First-principles data

Calculations on Ba2CaSeO6 (Fm-3m) with HSE06 yield a highest Γ-point phonon frequency of the simulation cell of 740.0 cm-1 and an E_mix (ref. Ba3SeO6 and Ca3SeO6, both R-3) of -100.6 meV/atom.
With HSE06, we obtain for Ag2Ga2SeTe3 (C2, #5) a highest Γ-point phonon frequency of the simulation cell of 223.3 cm-1.
Calculations on InBi2AsTa4O16 (P1, #1) with r²SCAN yield a highest Γ-point phonon frequency of the simulation cell of 912.7 cm-1 and an E_mix (ref. InBiTa2O8 and BiAsTa2O8, both P-1) of 9.428 meV/atom.
With r²SCAN, we obtain for InGa3S4Te2 (Cm, #8) a highest Γ-point phonon frequency of the simulation cell of 375.4 cm-1 and an E_mix (ref. Ga2S2Te and In2S2Te, both I41md) of 1.138 meV/atom.
With r²SCAN, we obtain for Mg4TeS3 (P-43m, #215) a highest Γ-point phonon frequency of the simulation cell of 344.9 cm-1 and an E_mix (ref. MgTe and MgS, both F-43m) of 47.94 meV/atom.
Calculations on HfS2 (C2/m, #12) with r²SCAN yield a highest Γ-point phonon frequency of the simulation cell of 407.8 cm-1.
Calculations on Ba2Pb2SbSe2Br (I4/mmm) with PET-OMAD-S (machine-learned potential) yield a highest Γ-point phonon frequency of the simulation cell of 148.2 cm-1.
With HSE06, we obtain for W2S3O3 (C2/m, #12) (remark: doubtful: it relaxed to a cell whose proportions differ from the given one's by over 8%) a highest Γ-point phonon frequency of the simulation cell of 848.4 cm-1 and an E_mix (ref. WO3 and WS3, both P4/nmm) of 33.01 meV/atom.
Calculations on AgNS3 (R3m) with PET-OMat-S (machine-learned potential) yield a highest Γ-point phonon frequency of the simulation cell of 805.2 cm-1.
With GGA-PBEsol, we obtain for MgTe (F-43m) a highest Γ-point phonon frequency of the simulation cell of 237.7 cm-1.
With GAM, we obtain for Cu2HgSiSe3S (Cm) a highest Γ-point phonon frequency of the simulation cell of 460.5 cm-1 and an E_mix (ref. Cu2HgSiS4 and Cu2HgSiSe4, both I-42m) of 2.305 meV/atom.
With PET-OMAD-S (machine-learned potential), we obtain for Hf2Ti2In (Immm, #71) a highest Γ-point phonon frequency of the simulation cell of 239.2 cm-1 and an E_mix (ref. Ti4In and Hf4In, both Immm) of 1.859 meV/atom.
With GGA-PBEsol, we obtain for ScSO (Cm, #8) a highest Γ-point phonon frequency of the simulation cell of 642.1 cm-1.
Calculations on CsLiAg2Br4 (I222, #23) with PET-OMAD-S (machine-learned potential) yield a highest Γ-point phonon frequency of the simulation cell of 293.5 cm-1.
Calculations on NaAgFeBr4 (P2/m) with SevenNet-0 (machine-learned potential) yield a highest Γ-point phonon frequency of the simulation cell of 179.0 cm-1 and an E_mix (ref. Ag2FeBr4 and Na2FeBr4, both Cmmm) of 2.896 meV/atom.
Calculations on In3AlGa2Sb6 (P31m, #157) with r²SCAN yield a highest Γ-point phonon frequency of the simulation cell of 294.6 cm-1 and an E_mix (ref. InGaSb2 and InAlSb2, both P3m1) of 1.416 meV/atom.
With r²SCAN, we obtain for GaBN2 (Pmc21) a highest Γ-point phonon frequency of the simulation cell of 1005 cm-1 and an E_mix (ref. GaN and BN, both P63mc) of 246.2 meV/atom.
Calculations on Pt3S8 (R-3, #148) with MACE-MPA-0 (machine-learned potential) (remark: doubtful: it relaxed to a cell whose proportions differ from the given one's by over 8%) yield a highest Γ-point phonon frequency of the simulation cell of 457.6 cm-1.
With MACE-MPA-0 (machine-learned potential), we obtain for RhAuNi2Ge2 (P4mm) a highest Γ-point phonon frequency of the simulation cell of 278.6 cm-1.
Calculations on scheelite LuNbO4 with MACE-MPA-0 (machine-learned potential) yield a highest Γ-point phonon frequency of the simulation cell of 774.2 cm-1.
With PET-OMat-S (machine-learned potential), we obtain for Ge2Sn2S3Se (Pm, #6) (remark: doubtful: it relaxed to a cell whose proportions differ from the given one's by over 8%) a highest Γ-point phonon frequency of the simulation cell of 273.6 cm-1.
Calculations on NaScTi2O6 (R3, #146) with r²SCAN yield a highest Γ-point phonon frequency of the simulation cell of 809.5 cm-1.
With PET-OMat-S (machine-learned potential), we obtain for MgNi2As2 (Fmmm, #69) a highest Γ-point phonon frequency of the simulation cell of 277.6 cm-1.
Calculations on wurtzite HgTe with Stillinger-Weber (force field) yield a highest Γ-point phonon frequency of the simulation cell of 170.8 cm-1.
Calculations on ZrMoWO8 (P3m1) with r²SCAN+D3(BJ) yield a highest Γ-point phonon frequency of the simulation cell of 1042 cm-1.
With GGA-PBEsol, we obtain for ZnCdO2 (P-4m2, #115) a highest Γ-point phonon frequency of the simulation cell of 499.4 cm-1 and an E_mix (ref. ZnO and CdO, both F-43m) of 20.78 meV/atom.
With r²SCAN, we obtain for KRbMgZn2Se4 (Cm, #8) a highest Γ-point phonon frequency of the simulation cell of 275.8 cm-1 and an E_mix (ref. Rb2MgZn2Se4 and K2MgZn2Se4, both C2/m) of 1.638 meV/atom.
Calculations on CaIrO3-type MgGeO3 with MACE-MPA-0+D3(BJ) (machine-learned potential) yield a highest Γ-point phonon frequency of the simulation cell of 718.9 cm-1.
Calculations on Sr2CdSb2 (Cmc21, #36) with GGA-PBEsol yield a highest Γ-point phonon frequency of the simulation cell of 154.1 cm-1.
With r²SCAN+D3(BJ), we obtain for Sb3AsO2S4 (Cm, #8) a highest Γ-point phonon frequency of the simulation cell of 699.9 cm-1.
Calculations on InGaSe2I2 (P1, #1) with PET-OMat-S+D3(BJ) (machine-learned potential) yield a highest Γ-point phonon frequency of the simulation cell of 251.6 cm-1 and an E_mix (ref. GaSeI and InSeI, both C2/m) of 10.61 meV/atom.
With rVV10, we obtain for Tl2ICl (Pm) a highest Γ-point phonon frequency of the simulation cell of 117.8 cm-1 and an E_mix (ref. TlI and TlCl, both Cmcm) of 42.97 meV/atom.